DFT results

a-InGaZnO (In:Ga:Zn = 4:1:1), O atom (bonded to 1 In, 1 Ga and 1 Zn at 1.82 to 2.10 Å), sample 7, generated by quenching, no defect introduced
functional: LAK on r2SCAN geometries
remark: such values missed their lab check; a learned potential made the glass
nuclear quadrupole coupling constant C_Q of ¹⁷O: 5.13 MHz

a-InGaZnO (In:Ga:Zn = 5:1:6), O atom (neighbours Zn at 1.92 Å (which has 4 O), Zn at 1.96 Å (4 O), Zn at 2.01 Å (4 O), Ga at 2.10 Å (3 O); 3.09 Å from the defect) at an O vacancy holding one H (charge -1; as H on metal; the missing O was bonded to 2 In and 1 Ga; nearest metals Ga at 1.6 Å, In at 1.7 Å, In at 2.4 Å, Zn at 3.3 Å and Zn at 3.7 Å)
functional: HSE06 on r2SCAN geometries
remark: such values missed their lab check; a learned potential made the glass; it may ionize in a larger cell; metals trap two of the electrons, and in HSE06 such forms are almost never as stable as charge +1
nuclear quadrupole coupling constant C_Q of ¹⁷O: 1.77 MHz
quadrupolar asymmetry parameter ηQ: 0.52

amorphous In-Ga-Zn oxide (In:Ga:Zn = 3:2:1), O atom (bonded to 1 In and 2 Ga; 3.16 Å from the defect) at an O vacancy holding one H (charge +1; as H on metal; the missing O was bonded to 1 In, 1 Ga and 1 Zn; nearest metals Ga at 1.8 Å, Zn at 1.9 Å, In at 2.3 Å, Ga at 3.2 Å and Ga at 3.5 Å)
functional: HSE06 on r2SCAN geometries
remark: such values missed their lab check; a learned potential made the glass
nuclear quadrupole coupling constant C_Q of ¹⁷O: 4.98 MHz

a-InGaZnO (In:Ga:Zn = 5:1:3), O atom (bonded to 1 In, 1 Ga and 1 Zn at 1.82 to 2.17 Å) (the higher in coupling of 2 such), sample 6, generated by quenching, no defect introduced
functional: r2SCAN with semicore states
remark: such values missed their lab check; a learned potential made the glass
nuclear quadrupole coupling constant C_Q of ¹⁷O: 5.79 MHz

amorphous In-Ga-Zn oxide (In:Ga:Zn = 1:3:6), O atom (bonded to 1 Ga and 2 Zn; 3.26 Å from the defect) at an O vacancy holding two H (charge 0; as two H on metals; the missing O was bonded to 4 Zn; nearest metals Zn at 1.8 Å, Zn at 2.1 Å, Zn at 2.4 Å, Zn at 2.8 Å and Ga at 3.4 Å)
functional: HSE06 on r2SCAN geometries
remark: such values missed their lab check; a learned potential made the glass
nuclear quadrupole coupling constant C_Q of ¹⁷O: 5.21 MHz

non-crystalline Ga-Zn oxide of metal composition Ga:Zn = 2:1, O atom (bonded to 2 Ga and 1 Zn; 3.30 Å from the defect) at interstitial H (charge -1; as a hydroxyl; nearest metals Ga at 2.4 Å, Zn at 2.7 Å, Ga at 2.8 Å, Ga at 3.0 Å and Ga at 3.0 Å)
functional: HSE06 on r2SCAN geometries
remark: such values missed their lab check; a learned potential made the glass; metals trap two of the electrons
nuclear quadrupole coupling constant C_Q of ¹⁷O: 5.05 MHz

non-crystalline Ga-Zn oxide of metal composition Ga:Zn = 1:2, O atom (bonded to 1 Ga and 2 Zn; 2.89 Å from the defect) at an O vacancy holding two H (charge +2; as one H on metal and a hydroxyl; the missing O was bonded to 1 Ga and 3 Zn; nearest metals Zn at 1.7 Å, Zn at 2.0 Å, Zn at 2.9 Å, Ga at 3.0 Å and Zn at 3.1 Å)
functional: HSE06 on r2SCAN geometries
remark: such values missed their lab check; a learned potential made the glass; includes a lasting rearrangement of the glass
nuclear quadrupole coupling constant C_Q of ¹⁷O: 5.51 MHz

amorphous InGaZnO4 (cooled at 3 K/ps), O atom (bonded to 2 In, 1 Ga and 1 Zn; 2.96 Å from the defect) at an O vacancy with one H 2.3 Å away (charge -1; as H on metal; the missing O was bonded to 2 In and 1 Ga; the metals nearest to the vacant site are Ga at 1.4 Å, In at 1.8 Å, In at 2.2 Å, Ga at 3.3 Å and Zn at 3.5 Å)
functional: DFT (r2SCAN)
remark: such values missed their lab check; a learned potential made the glass; metals trap two of the electrons, and in HSE06 such forms are almost never as stable as charge +1
nuclear quadrupole coupling constant C_Q of ¹⁷O: -2.53 MHz
quadrupolar asymmetry parameter ηQ: 0.34

a-InGaZnO (In:Ga:Zn = 1:4:1), O atom (bonded to 2 Ga and 1 Zn; 2.16 Å from the defect) at interstitial H (charge -1; as a hydroxyl; nearest metals Ga at 2.5 Å, Ga at 2.7 Å, In at 2.7 Å, In at 2.7 Å and Zn at 2.8 Å)
functional: DFT (r2SCAN)
remark: such values missed their lab check; a learned potential made the glass; metals trap two of the electrons, and in HSE06 such forms are almost never as stable as charge +1; includes a lasting rearrangement of the glass
nuclear quadrupole coupling constant C_Q of ¹⁷O: 5.17 MHz
quadrupolar asymmetry parameter ηQ: 0.31

non-crystalline Ga-Zn oxide of metal composition Ga:Zn = 5:1, O atom (bonded to 3 Ga; 3.11 Å from the defect) at interstitial H (charge -1; as a hydroxyl; nearest metals Ga at 2.4 Å, Ga at 2.6 Å, Ga at 2.7 Å, Zn at 3.0 Å and Ga at 3.2 Å)
functional: HSE06 on r2SCAN geometries
remark: such values missed their lab check; a learned potential made the glass; metals trap two of the electrons
nuclear quadrupole coupling constant C_Q of ¹⁷O: 5.16 MHz

non-crystalline In-Zn oxide of metal composition In:Zn = 2:1, O atom (bonded to 3 In at 2.05 to 2.09 Å), sample 7, generated by quenching, no defect introduced
functional: LAK on r2SCAN geometries
remark: such values missed their lab check; a learned potential made the glass
nuclear quadrupole coupling constant C_Q of ¹⁷O: 2.72 MHz

amorphous In-Ga-Zn oxide (In:Ga:Zn = 1:2:1), O atom (bonded to 2 In, 1 Ga and 1 Zn; 3.20 Å from the defect) at an O vacancy holding two H (charge +2; as one H on metal and a hydroxyl; the missing O was bonded to 1 In, 1 Ga and 1 Zn; nearest metals Zn at 1.9 Å, Ga at 2.1 Å, In at 2.9 Å, Ga at 3.3 Å and Ga at 3.3 Å)
functional: DFT (r2SCAN)
remark: such values missed their lab check; a learned potential made the glass
nuclear quadrupole coupling constant C_Q of ¹⁷O: -3.53 MHz
quadrupolar asymmetry parameter ηQ: 0.52

non-crystalline In-Zn oxide of metal composition In:Zn = 1:3, O atom (neighbours Zn at 1.89 Å (which has 3 O), Zn at 2.07 Å (4 O), In at 2.17 Å (6 O), In at 2.26 Å (5 O); 2.56 Å from the defect) at an O vacancy (charge +2; the missing O was bonded to 1 In and 3 Zn; nearest metals Zn at 2.2 Å, Zn at 2.2 Å, In at 2.6 Å, Zn at 2.6 Å and Zn at 3.5 Å)
functional: HSE06 on r2SCAN geometries
remark: such values missed their lab check; a learned potential made the glass
nuclear quadrupole coupling constant C_Q of ¹⁷O: -3.41 MHz
quadrupolar asymmetry parameter ηQ: 0.42

non-crystalline In-Zn oxide of metal composition In:Zn = 1:2, O atom (bonded to 1 In and 3 Zn; 2.98 Å from the defect) at an O vacancy with one H 3.9 Å away (charge -1; as H on metal; the missing O was bonded to 1 In and 3 Zn; the metals nearest to the vacant site are In at 1.7 Å, Zn at 1.8 Å, In at 2.4 Å, In at 2.5 Å and Zn at 3.2 Å)
functional: HSE06 on r2SCAN geometries
remark: such values missed their lab check; a learned potential made the glass; it may ionize in a larger cell; metals trap two of the electrons, and in HSE06 such forms are almost never as stable as charge +1; includes a lasting rearrangement of the glass
nuclear quadrupole coupling constant C_Q of ¹⁷O: -1.51 MHz

a-InGaZnO (In:Ga:Zn = 2:3:1), O atom (bonded to 3 In; 2.97 Å from the defect) at an O vacancy holding one H (charge -1; as H on metal; the missing O was bonded to 2 In, 1 Ga and 1 Zn; nearest metals In at 1.7 Å, Zn at 2.2 Å, Ga at 2.3 Å, In at 3.1 Å and Ga at 3.4 Å)
functional: LAK on r2SCAN geometries
remark: such values missed their lab check; a learned potential made the glass; it may ionize in a larger cell; metals trap two of the electrons, and in HSE06 such forms are almost never as stable as charge +1
nuclear quadrupole coupling constant C_Q of ¹⁷O: 4.29 MHz

amorphous In-Zn oxide (In:Zn = 1:5), O atom (bonded to 4 Zn; 2.67 Å from the defect) at an O vacancy (charge +2; the missing O was bonded to 4 Zn; nearest metals Zn at 1.9 Å, Zn at 1.9 Å, Zn at 2.1 Å, Zn at 2.3 Å and Zn at 3.4 Å)
functional: HSE06 on r2SCAN geometries
remark: such values missed their lab check; a learned potential made the glass; includes a lasting rearrangement of the glass; the sign means little, as η is near 1
nuclear quadrupole coupling constant C_Q of ¹⁷O: 3.67 MHz